{"formula": "rock-salt lithium chloride", "sg": "No. 225", "case": "single point on the r2SCAN geometry", "xc": "r2SCAN with independent particles and G0W0's gap, at long wavelengths", "refr. index": 1.64, "Δn": 0.000, "measured": "refractive index 1.662 (NaCl type, at 589 nm, 291 K)"}
{"formula": "monoclinic zirconium triselenide", "sg": "No. 11", "case": "r2SCAN+rVV10 optimized structure", "xc": "r2SCAN+rVV10 with independent particles and G0W0's gap", "remark": "at long wavelengths", "refr. index": 3.04, "Δn": 0.575}
{"formula": "rock-salt rubidium iodide", "xc": "DFT (LDA)", "remark": "of the electrons alone, at long wavelengths", "refr. index": 1.74, "Δn": 0.000, "measured": "refractive index 1.633 (at 750 nm)"}
{"formula": "scheelite strontium tungsten oxide", "sg": "No. 88", "xc": "DFT-r2SCAN", "remark": "of the electrons alone, at long wavelengths", "refr. index": 1.83, "Δn": 0.00874, "measured": "refractive index 1.8618 (at 589 nm, in the basal plane)"}